Calculated properties

Within DFT (PBEsol), Zr$_3$Si (No. 223) is found to have a D(E) averaged from about 0.4 eV below to about 0.4 eV above E$_F$ of 1.196 states/eV per atom. Within DFT-LDA, RhCu$_8$ (No. 139) is found to have a D(E) averaged from about 0.2 eV below to about 0.2 eV above E$_F$ of 0.440 states/eV per atom. Ba$_3$Sr$_3$Te$_2$Se$_4$ (No. 5) was studied in DFT (PBEsol), where its static relative permittivity equals 14.3. WN (No. 62) was studied in PET-OMat-S (machine-learned potential), where its total-energy difference E − E_Cm equals 152.9 meV atom⁻¹. Within DFT (PBEsol), PtPd$_2$Cd (No. 123) is found to have a lowest optical-branch frequency at the BZ center (negative for an imaginary mode) of 119.4 cm^-1. Within EAM (force field), Ti$_3$Cu$_2$ (No. 139) (cell parameters taken from Zr$_3$Cu$_2$) (remark: without LO-TO splitting) is found to have an ω$_{max}$(Γ) of 215 cm^-1. K2CaCdSb2 (P-4m2) was studied in DFT (r2SCAN), where its E$_f$ equals -0.80 eV/atom. Within HISS, CaIr$_2$Al$_3$ (No. 123) is found to have a lowest optical-branch frequency at the BZ center (negative for an imaginary mode) of 82.06 cm^-1. Sr$_2$As$_2$O$_2$Te$_2$Se (No. 12) was studied in DFT (r2SCAN), where its mean nearest-neighbour (NN) distance of tellurium for a coordination number of 2 equals 2.881 Å and its mean nearest-neighbour (NN) distance of selenium for a coordination number of 2 equals 2.835 Å. TaNi2Si2 (Fmmm) was studied in DFT (PBEsol), where its cell volume per atom equals 12.6 Å^3/atom. LaZnAl (C2/m) (on the lattice of LaNiAl) was studied in hybrid DFT (HSE06), where its calculated bandgap energy equals 0.00 eV. Within HSE12, VMoSi$_2$Ge$_2$ (No. 8) is found to have a D(E) averaged from about 0.4 eV below to about 0.4 eV above E$_F$ of 0.265 states/eV per atom and an energy relative to the composition-weighted average of VMoSi$_4$ and VMoGe$_4$ in their C2/m forms of 26.99 meV atom⁻¹. NbAl3 (P4/mmm) was studied in DFT (PBEsol), where its cell volume per atom equals 16.4 Å^3/atom. SrGaAlS$_4$ (No. 125) (cell parameters taken from BaGaAlS$_4$) was studied in DD-r2SCANH, where its calculated E$_g$ (direct) equals 4.972 eV. Within CHGNet 0.3.0+D3(BJ) (machine-learned potential), WCdCa$_{2}$O$_{6}$ (R3) is found to have a bulk modulus B of 97 GPa. MgOBr (C2/m) was studied in ωB97X, where its calculated E$_g$ (direct) equals 9.893 eV. Within PET-OMat-S (machine-learned potential), BaLa2Se3 (P-3m1) is found to have an E$_f$ of -1.99 eV/atom. Within DFT (PBEsol), Ti$_2$AuZn (No. 139) is found to have a lowest optical-branch frequency at the BZ center (negative for an imaginary mode) of 131.3 cm^-1, a phonon-limited basal-plane resistivity at 300 K of 20.21 uOhm cm, a 300 K lattice-scattering resistivity along c of 33.00 uOhm cm, an electron-phonon coupling strength λ of 0.590 and an electron mean free path at 300 K of 3.474 nm. Within DFT (r2SCAN), Zr3HfZn4 (P4/mmm) is found to have a crystallographic density D$_x$ of 8.155 g/cc, a mean nearest-neighbour distance of 2.860 Å, a lattice parameter a of 3.310 Å, a c of 13.27 Å and a Zr-site bond length averaged over the 8 nearest neighbours of 2.879 Å. NbAl (Fd-3m) (on the lattice of WAl) was studied in DFT (PBEsol) (remark: without LO-TO splitting), where its ω$_{max}$(Γ) equals 363 cm^-1. Within DFT (PBEsol), Rh2NiSb (I4/mmm) is found to have a total magnetic moment per atom of 0.08 μ_B/atom. Within DFT (r2SCAN), CdGa$_2$GeAs$_4$ (No. 121) is found to have an orientationally averaged effective hole mass (harmonic average) of 0.087 m0. Within TM, W$_4$Nb$_2$C$_3$Si$_3$ (No. 156) is found to have a calculated bandgap energy of 0.00 eV. Within GW (G0W0@PBEsol), γ-H$_2$CdO$_2$ ((001) in-plane biaxial strain of +1%) is found to have a calculated E$_g$ (direct) of 3.446 eV. Within DFT (r2SCAN), Mg3SSe2 (Immm) (+1% biaxial strain in the (001) plane) is found to have a calculated E$_g$ (direct) of 2.716 eV. Within MACE-MPA-0 (machine-learned potential), Al2CO (P-4m2) is found to have a lowest optical-branch frequency at the BZ center (negative for an imaginary mode) of 282.0 cm^-1. Sc$_2$Si$_2$S$_7$ (No. 12) was studied in DFT (PBEsol) (remark: without LO-TO splitting), where its ω$_{max}$(Γ) equals 529 cm^-1. Within r2SCAN+rVV10, Ca$_2$LaC$_2$ (No. 166) (cell parameters taken from Ca$_2$LaN$_2$) is found to have a D(E) averaged from about 0.2 eV below to about 0.2 eV above E$_F$ of 1.453 states/eV per atom. In$_2$SnS (No. 122) (uniaxial strain ε = +1.5% along [110]) was studied in DFT (PBEsol), where its lowest optical-branch frequency at the BZ center (negative for an imaginary mode) equals 37.24 cm^-1. Within BEEF-vdW, Fe$_3$N$_2$ (No. 139) (uniaxial strain ε = +1.5% along [100]) (remark: not the ground state) is found to have a D(E) averaged from about 0.4 eV below to about 0.4 eV above E$_F$ of 1.096 states/eV per atom, a maximum site-projected spin moment of 2.548 μB, a strain energy per atom of 1.098 meV atom⁻¹ and an axial stress under uniaxial loading (tensile positive) of 2.933 GPa. Within PET-OMat-S (machine-learned potential), Pb$_4$SiGe$_5$ (No. 8) is found to have a cell volume per atom of 30.3 Å^3/atom. La$_2$LuAlO$_6$ (No. 14) was studied in WC (remark: doubtful: it includes the strain energy of another functional's geometry), where its E$_f$ equals -3.61 eV/atom.